formula, symmetry, case, method, remark, result
amorphous HfO2 with 6.7 OH/nm², -, "reaction O-H* + Ru(EtCp)2 → O-Ru(EtCp)* + EtCpH (Ru(EtCp)2 = bis(ethylcyclopentadienyl)ruthenium) at a full inhibitor layer of acetic acid (bound by AcOH + OH* → C2H3O2* + H2O; 6.7 per nm²), less one molecule per cell,, supercell area 1.19 nm², p_gas = 10 Pa", transition-state theory on optB88-vdW//r²SCAN+rVV10, "not checked against measurements; a surface atom is drawn up, over an unknown barrier; an unconfirmed saddle; one patch of a glass that a learned potential made; with estimated vibrations", "Arrhenius activation energy E_a with the adsorbed state as initial state, T = 250 °C 2.29 eV; log10(k/s⁻¹) from the adsorbed state at 250 °C -9.6; log10 of the reaction probability at 250 °C -21.3"
As in place of one Si atom in the top plane of the Ru/Si-terminated CsCl-type RuSi(110) surface, -, -, BEEF-vdW on rescaled rev-vdW-DF2 geometries, the same calculation in rev-vdW-DF2 missed its lab check on pure metals, formation energy of substitutional As at the Si site relative to AsH3(g) − 3/2 H2(g) and Si(s) -0.61 eV; energy of the impurity at this site relative to the same kind of site 4.2 Å deep (negative means more stable here) -1.36 eV
C–N bond scission in CN* to give C* + N* on Rh(111) at a precoverage of 6.0 N nm⁻², -, slab cell with a surface area of 1.01 nm², rev-vdW-DF2, the layer has a lower arrangement that the search missed, "r(C···N) of the scissile bond in the transition structure 1.90 Å; ν‡ (magnitude of the imaginary frequency, fixed slab) 542 cm^-1; q_Bader(ads) at the TS -0.79 e; change in forward activation energy on including zero-point energy -0.05 eV"
wurtzite BeO, P63mc, "Li on Be's site, in its lowest form at each charge", HSE, not checked against measurements, "transition level ε(-/0) measured from the VBM 0.88 eV; shift per unit pressure of the (0/-1) defect level measured from the valence band edge, E_T − E_V -3 meV/GPa; shift per unit pressure of the (0/-1) trap depth measured from the conduction band edge, E_C − E_T 53 meV/GPa"
asymmetric 50.1° grain boundary (2 -3 0)/(-2 8 -7) (Σ39) in bcc Mo, -, -, r²SCAN, -, "radius of the largest empty sphere, measured to the nearest nucleus 2.21 Å"
InGaZnO4 with an amorphous structure, -, "In atom (neighbours O at 2.00, 2.07, 2.09 and 2.16 Å; nearest metal Zn at 3.13 Å; 2.24 Å from the defect) at an O vacancy (charge +2; the missing O was bonded to 2 In and 1 Zn; nearest metals Zn at 2.1 Å, In at 2.2 Å, In at 2.4 Å, Ga at 3.1 Å and Ga at 3.4 Å)", r²SCAN, "such values missed their lab check, which had only other elements; a learned potential made the glass", C_Q(¹¹⁵In) -325 MHz; η_Q 0.46
Ru(0001) (clean surface), -, "RuO4 adsorbed on a full inhibitor layer of pyridine (bound by pyridine → pyridine*; 2.5 per nm²), less one molecule per cell,, supercell area 1.57 nm², p_gas = 10 Pa", transition-state theory on rev-vdW-DF2//r²SCAN+rVV10, not checked against measurements; with estimated vibrations, "log10(equilibrium coverage) of the molecularly adsorbed species at 250 °C, as a fraction of sites and with reactions neglected 0.0"
rutile TiO2 with 1 Al for Ti and 1 Ta for Ti in 8 formula units, -, "lowest arrangement found, (101) film clamped to the lattice of RuO2, space group P1, the ideal rutile cell's axes", r²SCAN+rVV10, this method missed its lab check; for one orientation of the dopants; r2SCAN+rVV10 missed a lab check of how strain shifts anatase's soft mode; undoped rutile TiO2 comes out much too soft, soft phonon frequency for polarization along a 111 cm^-1; soft TO mode frequency for E ∥ b 120 cm^-1; soft phonon frequency for polarization along c 225 cm^-1; relative contribution of the soft mode to the lattice dielectric constant along a 0.20; proportion of the ionic dielectric response along b arising from the soft phonon 0.37; c-axis soft-mode contribution normalized to the c-axis ionic dielectric constant 0.48
gaseous OsO2, -, name: osmium dioxide, r²SCAN-D4//ωB97X-D3(BJ), "not checked against measurements; not a one-electron transition, so may not be a spectrum's first strong band", VDE (anion) 2.83 eV
polar o-Hf0.5Zr0.5O2 with 6.25% of the cations replaced by Ge, -, "(001) epitaxial film, biaxial strain of -2%, alloy modelled by one Hf15Zr15Ge2O64 SQS, spatially uniform switching via a tetragonal structure", LDA, not checked against measurements, polarisation switching barrier 38.7 meV per formula unit; energy difference between the reversed and initial states at fixed dopant positions 9.5 meV per formula unit; P_sp (half the switching charge along c) 55.6 μC/cm2
O vacancy with 2 added F atoms near the amorphous Al2O3/amorphous InGaZn4O7 interface, -, 5.2 Å into the a-Al2O3 from interface 1, HSE, one site in one model; a nearby site is lower; a lower state of another sort isn't counted; includes a wider rearrangement of the stack; a lower structure may be missing; not checked against measurements, "binding energy of 2 F relative to free atoms (positive = bound), with the Fermi level at the valence band maximum of amorphous InGaZn4O7 3.91 eV; −ΔE for the capture of 2 free F atoms, E_F at midgap of a-InGaZn4O7 6.38 eV; total detachment energy of 2 F to free atoms, Fermi level at the conduction band edge of amorphous InGaZn4O7 8.86 eV"
shorted metal-ferroelectric-metal structure of Pca2_1 Hf0.5Zr0.5O2(001) with Ti-terminated TiN(111) as top and bottom electrodes, -, "8 cation planes thick, ordered alloy, rock-salt TiN strained to fit the film, abrupt single-domain model, polarization counted from cubic fluorite, planes counted from the interface that the polarization points away from", r²SCAN+rVV10, not checked against measurements; the film became distorted at an interface, average cation Bader charge in cation layer 1 2.19 e; average cation Bader charge in cation layer 2 2.67 e; average cation Bader charge in cation layer 3 2.67 e; average cation Bader charge in cation layer 4 2.67 e; average cation Bader charge in cation layer 5 2.67 e; average cation Bader charge in cation layer 6 2.63 e